Relaxed structures from a DFT study of the gas-phase ligand exchange TiI4 + Ga(CH3)3 → Ti(CH3)I3 + Ga(CH3)2I

They can include metastable forms and fragments. Learned potentials proposed many of the starting structures.

The products' complex (3 C, 1 Ga, 9 H, 4 I and 1 Ti atoms, singlet), relaxed in ωB97X-D3(BJ):
18
pbc="F F F"
Ti -0.662 -1.86 1.393
I 1.378 -0.025 1.641
I -0.022 -1.681 -1.287
I -0.357 -2.266 3.893
I -1.652 -4.138 0.827
Ga 1.103 0.7 -0.907
C -0.352 2.01 -0.949
H -1.213 1.66 -0.362
H -0.688 2.182 -1.984
H -0.018 2.973 -0.532
C -2.309 -0.704 1.426
H -1.994 0.278 1.814
H -3.067 -1.154 2.083
H -2.685 -0.621 0.395
C 2.873 0.665 -1.738
H 3.473 1.527 -1.407
H 2.785 0.711 -2.835
H 3.408 -0.257 -1.47

An intermediate (3 C, 1 Ga, 9 H, 4 I and 1 Ti atoms, singlet), relaxed in ωB97X-D3(BJ):
18
pbc="F F F"
Ti -1.868 -0.571 0.49
I -3.75 0.386 1.858
I -3.265 -1.999 -1.076
I -1.002 -2.443 2
I -1.716 1.412 -1.377
Ga 0.559 0.332 -0.454
C 2.085 1.496 -0.817
H 1.854 2.538 -0.552
H 2.361 1.46 -1.881
H 2.959 1.175 -0.227
C 0.469 -1.522 -1.14
H 0.642 -1.43 -2.225
H 1.314 -2.059 -0.68
H -0.414 -2.159 -1.016
C -0.075 0.713 1.485
H 0.054 1.804 1.411
H -0.958 0.594 2.137
H 0.752 0.272 2.063
